At the DFT-PBE level, In4BSb5 (R3m) shows a formation energy of 0.15 eV/atom.
According to DFT-PBE, trigonal PbZn3Te4 (P3m1) has a formation energy of -0.37 eV/atom.
According to DFT-PBEsol, trigonal AuNi3In4 (P3m1) has a formation energy of 0.12 eV/atom.
At the DFT-PBE level, tetragonal ordered Si0.5Ge0.5 (I-4m2) shows a formation energy of 0.35 eV/atom.
At the DFT (LDA) level, monoclinic Co2PtRuSi4 (Pm) shows a formation energy of -0.66 eV/atom.
At the SCAN level, PbCdSe2 (P-6m2) (remark: doubtful: it includes the strain energy of another functional's geometry) shows a formation energy of -0.39 eV/atom.
At the DFT-r2SCAN level, PbHfO2S (P4/mmm) shows a formation energy of -2.26 eV/atom.
At the rev-vdW-DF2 level, trigonal NbWSSe3 (P3m1) shows a formation energy of -0.78 eV/atom.
According to DFT-PBE, rhombohedral La2PbSnO6 (R-3) has a formation energy of -2.32 eV/atom.
According to MACE-MPA-0 (machine-learned potential), FeAg (R-3m) has a formation energy of 0.41 eV/atom.
At the PET-OMat-S (machine-learned potential) level, Ti3Mn3InP (Amm2) shows a formation energy of -0.26 eV/atom.
At the PET-OMat-S (machine-learned potential) level, cubic YTi3N4 (Pm-3m) shows a formation energy of -1.57 eV/atom.
According to r2SCAN+D3(BJ), rhombohedral PbHgSe2 (R3m) (remark: doubtful: it includes the strain energy of another functional's geometry) has a formation energy of -0.26 eV/atom.
At the rev-vdW-DF2 level, monoclinic Zn7GeO8 (Cm) shows a formation energy of -1.40 eV/atom.
At the DFT-r2SCAN level, hexagonal Hf3Cu4As2 (P-62m) shows a formation energy of -0.52 eV/atom.
According to DFT-PBE, orthorhombic Hf2ZrSnO8 (Pmm2) has a formation energy of -2.98 eV/atom.
According to DFT-PBE, cubic Ba2ZrTiO6 (Fm-3m) has a formation energy of -3.22 eV/atom.
At the PET-MAD-S 1.6 (machine-learned potential) level, CGeSi4 (P3m1) shows a formation energy of 0.34 eV/atom.
At the r2SCAN+SOC level, cubic Y3ScMg4 (Im-3m) (remark: doubtful: it includes the strain energy of another functional's geometry) shows a formation energy of -0.10 eV/atom.
According to AM05, tetragonal GeNi2O4 (I-42m) has a formation energy of -0.83 eV/atom.
In the lab, MnI2 (P-3m1) shows a formation enthalpy of -59.3 kcal/mol (298 K). At the DFT (LDA) level, tetragonal MnI2 (manganese(II) iodide) (P4/mmm) (remark: not the ground state; doubtful: it includes the strain energy of another functional's geometry) shows a formation energy of -0.02 eV/atom.
At the DFT (LDA) level, tetragonal LaNdB8C4 (I4/mmm) (remark: not the ground state) shows a formation energy of -0.01 eV/atom.
At the DFT-r2SCAN level, Ni5Cd4Ga (P4/m) shows a formation energy of -0.04 eV/atom.
At the DFT-PBE level, Ba2MnPAs (Cmc21) shows a formation energy of -0.80 eV/atom.
According to DFT-PBE, rhombohedral BaAl2HfO6 (R32) (remark: doubtful: it includes the strain energy of another functional's geometry) has a formation energy of -2.79 eV/atom.
At the PET-OMat-S (machine-learned potential) level, orthorhombic Cs2Pb2Br3I3 (Pmmm) shows a formation energy of -1.28 eV/atom.
According to MS2, alpha-NaFeO2-type sodium indate (remark: doubtful: it includes the strain energy of another functional's geometry) has a formation energy of -1.69 eV/atom.
In the lab, Cs2O (R-3m) shows a formation enthalpy of -82.1 kcal/mol, or -1.19 eV/atom (298 K). At the SevenNet-l3i5+D3(BJ) (machine-learned potential) level, anti-CdCl2-type Cs2O (R-3m) shows a formation energy of -1.10 eV/atom.
According to AM05, NiCu7In4 (P-3m1) has a formation energy of 0.01 eV/atom.
According to DFT-PBE, CdHg5Te6 (C2) (remark: doubtful: it includes the strain energy of another functional's geometry) has a formation energy of -0.08 eV/atom.
At the DFT-PBEsol level, monoclinic In2S2Se (Cc) shows a formation energy of -0.55 eV/atom.
According to LAK, Mg2HfZrSi2 (P-3m1) (remark: doubtful: it includes the strain energy of another functional's geometry) has a formation energy of -0.18 eV/atom.